[rev-vdW-DF2] the reaction Ti(N(CH3)2)2(NH)Cl* → Ti(N(CH3)2)2(NH)* + Cl* on N/Ti-terminated TiN(100): titanium-chlorine distance in the activated complex (bond being broken) = 3.99 angstrom, magnitude of the TS imaginary frequency with the slab atoms held fixed = 73 cm-1, net Bader charge of the adsorbate at the transition state = -1.02 e, zero-point energy contribution to the forward activation barrier = -0.04 eV
[scalar-relativistic r2SCAN] O–Ba pair (neutral atoms, isolated), lowest electronic state found, classical scattering, repulsive part of the potential, Ba projectile on a stationary O target, lab-frame energy (remark: not checked against measurements): S_n at 958 eV = 553 eV Å², S_n at 2875 eV = 1030 eV Å², S_n at 9583 eV = 1680 eV Å², S_n at 28750 eV = 2310 eV Å²
[rev-vdW-DF2] Ru(chd)(CO)3 adsorbed on Ru(10-11), chd: 1,3-cyclohexadiene (remark: some starts fell apart, so it may be short-lived): shortest bond from adsorbate Ru to surface Ru = 2.67 angstrom, smallest bond length between C of the adsorbate and Ru of the surface = 1.99 angstrom, smallest bond length between H of the adsorbate and Ru of the surface = 1.89 angstrom, smallest bond length between O of the adsorbate and Ru of the surface = 2.23 angstrom, largest Ru-C bond length inside the adsorbate = 2.30 angstrom, r_max(C–C), adsorbate-internal bonds = 1.53 angstrom
[RPBE ΔSCF on r2SCAN+rVV10 geometries] bare (111)-oriented copper surface, S atom (in O2S; bonded to 2 O) of reacted SO2Cl2 (split into O2S (on Cu) and 2 × Cl (on Cu)), surface coverage 1.14 nm⁻² (remark: its lab check passed, but had no case like this; other products may be lower): S 2p3/2 XPS peak position on a Fermi-referenced binding-energy scale calibrated with one measured line = 163.72 eV
[HSE06 hybrid DFT] polar Pca2₁ HfO₂ containing Sr on 3.12% of cation sites together with compensating O-site vacancies on 1.56% of O sites, no applied stress, one SQS realization with cell contents Hf₃₁SrO₆₃ (remark: not checked against measurements): computed band gap (counting any defect levels) = 5.3 eV
[rev-vdW-DF2//r2SCAN+rVV10] initially bare RuAl(110), after adsorbing 1.0 Cl per nm², 1.00 nm² cell (remark: r2SCAN+rVV10 missed its lab check on level shifts; r2SCAN+rVV10's magnetism here may be an artefact): work function = 4.99 eV, work function change relative to the unmodified surface = 0.06 eV
[r2SCAN ΔSCF on r2SCAN+rVV10 geometries] bare W(110), C atom (in C2H4O; bonded to 3 H and C, and to W of the surface) of reacted acetic acid (split into C2H4O (on W) and O (on W)), coverage 0.88 per nm² (remark: not checked against measurements; other products may be lower): binding-energy shift ΔE_B of the C 1s level from that of C bound to 3 H and one C in gaseous AcOH after addition of the adsorbate-free surface's work function φ = -1.81 eV, C 1s XPS shift, initial-state part (ref. C bonded to 3 H and 1 C in AcOH gas, Φ of adsorbate-free surface added) = 1.35 eV, core-hole relaxation part of the work-function-corrected ΔE_B(C 1s) w.r.t. C attached to 3 H and C in gas-phase AcOH (adsorbate-free surface's φ added) = -3.16 eV
[r2SCAN+rVV10 on rescaled rev-vdW-DF2 geometries] substitutional Ti on one Sc site 4.8 Å below the Sc-terminated ScSi(010) surface, axes c < a < b (remark: the same calculation in rev-vdW-DF2 missed its lab check on pure metals): reaction energy ΔE for host + Ti(s) → Ti-substituted host + Sc(s) = 0.51 eV
[r2SCAN ΔSCF on r2SCAN+rVV10 geometries] Ir(111) surface with a 1/4 ML (2×2) oxygen overlayer in fcc hollow sites, O atom (bonded to Mo) of intact adsorbed MoO2Cl2, surface coverage 0.98 nm⁻² (remark: not checked against measurements; a bond of the surface opens): chemical shift of the oxygen 1s binding energy relative to oxygen bonded to molybdenum in MoO₂Cl₂ vapour, corrected by adding the work function of the adsorbate-free surface = -2.97 eV, initial-state component of the O 1s binding energy shift with respect to O bound to Mo in gaseous MoO₂Cl₂, vacuum-referenced by adding the adsorbate-free surface's work function = -0.16 eV, O 1s core-level shift minus its initial-state part, both relative to O bonded to Mo in gas-phase MoO₂Cl₂ and with the adsorbate-free surface work function added = -2.81 eV
[rev-vdW-DF2//r2SCAN+rVV10] clean (001) surface of C54-TiSi₂, reaction SiMe3(NMe2) → SiMe3* + NMe2* (with further changes of bonds; SiMe3(NMe2) = (dimethylamino)trimethylsilane), 1.57 nm² surface unit cell (remark: r2SCAN+rVV10 missed its lab check on barriers; the slab has a lower form): saddle-point energy relative to the isolated reactants = -0.18 eV
[transition-state theory on ωB97M-V//r2SCAN+rVV10] amorphous Ta₂O₅ surface bearing 4.7 OH groups per nm², reaction O-H* + MoO2Cl2 → O-MoO2Cl* + HCl at a full inhibitor layer of butanethiol (bound by BuSH + OH* → C4H9S* + H2O; 3.1 per nm²), 1.27 nm² periodic slab, gas held at 10 Pa (remark: not checked against measurements; one patch of a glass that a learned potential made; the slab has a lower form; with estimated vibrations): log10(k/s⁻¹) from the adsorbed state at 400 °C = 4.6
[PBEsol on r2SCAN+rVV10 geometries] (111)-oriented rock-salt SrO/BaO superlattice, (m, n) = (1, 1) cation planes, stress σ = 0, SG R3̄m, pc axes a ≤ b ≤ c (remark: not checked against measurements): average Born effective charge of Sr along the a axis = 2.49 e, average Born effective charge of Sr along the b axis = 2.49 e, average dynamical effective charge of strontium in the c direction = 2.49 e, average Born effective charge of Ba along the a axis = 2.74 e, average Born effective charge of Ba along the b axis = 2.74 e, average dynamical effective charge of barium in the c direction = 2.74 e
[r2SCAN meta-GGA] an N dangling bond (backed by two Si) near the interface of Si4O5N2 on Si(001), 3.7 Å into the amorphous Si4O5N2 from interface 2 (remark: one site in one model; shallow levels aren't counted): stable charge state throughout the Si band gap = -1 e
[HSE06-D3(BJ)//r2SCAN+rVV10] OH-covered SiO₂ (101) surface (α-cristobalite model) with 4.9 (Si-O)3Si-OH groups per nm², etch step (*O)2SiF2 + HF(g) → (*O)SiF3 + *OH (HF breaking the Si-O back bond, with a neighbouring group of the surface as the proton's relay; once the site has reacted with 1 HF), surface unit cell of 1.63 nm² (remark: not checked against measurements): adsorption energy before reaction (negative if bound) = -0.55 eV, ΔE from the separated reactants to the product = -0.38 eV
[B2GP-PLYP-D3(BJ)//ωB97X-D3(BJ)] gas-phase electron-impact dissociative ionization IrF₂(NH₂) + e⁻ → NH₂⁺ + IrF₂ + 2e⁻ (remark: not checked against measurements): thermochemical onset at 0 K = 13.83 eV
[ωB97X-D3(BJ)] gaseous GaMe2(OSiMe3)⁻, doublet, anion of: dimethyl(trimethylsiloxo)gallium: zero-point vibrational energy = 5.047 eV